Relaxed structures from a DFT study of Al on C's site next to S on C's site in C (Fd-3m)

They can include metastable forms, forms that only their symmetry keeps from distorting, and reference structures, such as a clean host or a free molecule. Many lattices were held, and may come from another functional. Learned potentials proposed many of the starting structures, and made any amorphous part.

A supercell with the defect (1 Al, 214 C and 1 S atoms, charge -1), relaxed in r2SCAN:
216
Lattice="0 0 10.6793 0 -10.6793 0 10.6793 0 0" pbc="T T T"
S 2.148 -4.818 0.104
C 4.148 -6.817 0.281
C 0.438 -10.246 0.445
C 4.011 -10.228 0.443
C 7.573 -10.243 0.442
C 2.211 -8.473 0.447
C 5.816 -8.485 0.443
C 9.301 -8.499 0.443
C 0.331 -6.782 0.45
C 7.559 -6.681 0.443
C 5.803 -4.881 0.447
C 9.328 -4.907 0.445
C 0.419 -3.089 0.436
C 7.576 -3.107 0.445
C 4.112 -3.001 0.449
C 2.238 -1.318 0.445
C 5.829 -1.292 0.443
C 9.341 -1.331 0.443
C 6.69 -9.36 1.331
C 10.206 -9.376 1.339
C 3.11 -9.348 1.335
C 4.933 -7.603 1.3
C 8.437 -7.579 1.336
C 6.679 -5.78 1.335
C 10.199 -5.813 1.335
C 8.453 -4.006 1.336
C 1.274 -3.943 1.344
C 3.144 -2.189 1.335
C 6.707 -2.196 1.339
C 10.22 -2.211 1.327
C 1.337 -0.444 1.336
C 4.909 -0.428 1.336
C 8.457 -0.447 1.335
C 1.266 -7.631 1.356
Al 3.208 -5.878 1.412
C 4.962 -3.936 1.356
C 9.335 -10.25 2.227
C 2.223 -10.237 2.23
C 5.791 -10.228 2.227
C 0.402 -8.504 2.229
C 3.999 -8.459 2.219
C 7.558 -8.46 2.227
C 5.79 -6.669 2.219
C 9.322 -6.688 2.233
C 0.428 -4.912 2.219
C 7.567 -4.892 2.23
C 2.242 -3.098 2.219
C 5.834 -3.072 2.229
C 9.345 -3.115 2.222
C 0.445 -1.335 2.222
C 4.018 -1.313 2.233
C 7.581 -1.325 2.227
C 2.055 -6.814 2.345
C 4.144 -4.724 2.344
C 1.323 -9.363 3.125
C 4.892 -9.338 3.114
C 8.449 -9.35 3.117
C 3.079 -7.598 3.144
C 6.668 -7.562 3.114
C 10.213 -7.578 3.124
C 1.29 -5.809 3.146
C 8.446 -5.789 3.121
C 4.928 -5.748 3.143
C 3.139 -3.96 3.146
C 6.693 -3.992 3.125
C 10.23 -4.011 3.113
C 1.341 -2.22 3.113
C 4.908 -2.203 3.123
C 8.462 -2.223 3.118
C 10.233 -0.453 3.118
C 3.119 -0.437 3.121
C 6.68 -0.439 3.117
C 0.44 -10.247 4.01
C 4.005 -10.228 4.01
C 7.564 -10.233 4.006
C 2.22 -8.482 4.033
C 9.333 -8.463 4.009
C 5.778 -8.447 4.004
C 0.409 -6.675 4.035
C 3.995 -6.665 4.008
C 7.558 -6.675 4.01
C 2.224 -4.894 4.008
C 5.812 -4.89 4.033
C 9.341 -4.898 4.009
C 0.451 -3.12 4.002
C 4.005 -3.079 4.035
C 7.577 -3.11 4.01
C 2.229 -1.331 4.009
C 5.793 -1.323 4.009
C 9.35 -1.34 4.007
C 3.109 -9.352 4.909
C 10.229 -9.352 4.896
C 6.671 -9.34 4.893
C 1.324 -7.569 4.907
C 4.887 -7.556 4.894
C 8.445 -7.568 4.896
C 3.11 -5.779 4.9
C 6.682 -5.778 4.909
C 10.216 -5.79 4.912
C 1.337 -4.007 4.899
C 4.899 -3.993 4.907
C 8.461 -4.004 4.898
C 3.121 -2.207 4.912
C 6.682 -2.219 4.895
C 10.24 -2.231 4.895
C 1.334 -0.451 4.898
C 4.899 -0.436 4.896
C 8.456 -0.447 4.895
C 2.224 -10.24 5.784
C 5.785 -10.227 5.783
C 9.343 -10.24 5.785
C 0.436 -8.463 5.786
C 7.558 -8.455 5.783
C 4 -8.448 5.788
C 2.218 -6.673 5.793
C 5.778 -6.669 5.788
C 9.33 -6.679 5.788
C 0.443 -4.898 5.793
C 4.003 -4.887 5.793
C 7.57 -4.894 5.784
C 2.228 -3.112 5.793
C 5.793 -3.106 5.785
C 9.353 -3.118 5.787
C 0.448 -1.344 5.787
C 4.009 -1.321 5.788
C 7.57 -1.333 5.784
C 1.329 -9.354 6.668
C 4.894 -9.337 6.67
C 8.45 -9.349 6.671
C 3.106 -7.559 6.683
C 6.667 -7.563 6.67
C 10.222 -7.575 6.67
C 1.329 -5.786 6.687
C 4.889 -5.776 6.683
C 8.444 -5.788 6.666
C 3.117 -3.999 6.687
C 6.684 -3.999 6.668
C 10.237 -4.01 6.682
C 1.34 -2.228 6.682
C 4.905 -2.212 6.67
C 8.462 -2.226 6.673
C 10.235 -0.453 6.673
C 3.118 -0.435 6.666
C 6.679 -0.44 6.671
C 9.324 -4.905 7.549
C 2.235 -1.314 7.548
C 0.441 -10.242 7.56
C 4.007 -10.232 7.551
C 7.565 -10.235 7.562
C 2.214 -8.47 7.553
C 5.781 -8.451 7.559
C 9.335 -8.464 7.561
C 0.425 -6.691 7.556
C 3.994 -6.664 7.583
C 7.562 -6.677 7.551
C 2.222 -4.892 7.587
C 5.801 -4.884 7.553
C 0.454 -3.123 7.583
C 4.021 -3.095 7.556
C 7.572 -3.111 7.56
C 5.795 -1.326 7.561
C 9.35 -1.34 7.564
C 3.114 -9.359 8.434
C 10.223 -9.362 8.449
C 6.672 -9.342 8.45
C 1.31 -7.601 8.436
C 4.892 -7.562 8.448
C 8.436 -7.579 8.445
C 6.69 -5.784 8.434
C 10.178 -5.809 8.423
C 4.932 -3.981 8.436
C 8.453 -4.006 8.448
C 3.139 -2.168 8.423
C 6.692 -2.213 8.449
C 1.337 -0.443 8.448
C 4.909 -0.426 8.445
C 3.089 -5.76 8.497
C 1.353 -4.023 8.492
C 10.241 -2.232 8.459
C 8.458 -0.449 8.451
C 2.225 -10.237 9.338
C 5.795 -10.227 9.337
C 9.339 -10.246 9.34
C 0.417 -8.487 9.34
C 3.994 -8.483 9.313
C 7.558 -8.465 9.337
C 2.165 -6.732 9.333
C 5.814 -6.664 9.313
C 9.306 -6.706 9.335
C 0.353 -4.965 9.312
C 7.567 -4.895 9.338
C 4.062 -4.835 9.333
C 5.817 -3.087 9.34
C 9.342 -3.121 9.341
C 2.295 -3.023 9.312
C 0.451 -1.333 9.341
C 4.036 -1.296 9.335
C 7.576 -1.329 9.34
C 1.324 -9.358 10.232
C 4.901 -9.35 10.226
C 8.437 -9.366 10.232
C 3.115 -7.61 10.198
C 6.68 -7.57 10.226
C 10.159 -7.638 10.238
C 1.067 -6.007 10.163
C 4.94 -5.785 10.198
C 8.44 -5.797 10.23
C 6.689 -3.994 10.232
C 10.211 -4.025 10.23
C 3.337 -3.737 10.163
C 1.355 -2.201 10.23
C 8.46 -2.224 10.231
C 4.968 -2.149 10.238
C 10.233 -0.45 10.231
C 3.127 -0.431 10.23
C 6.696 -0.428 10.232
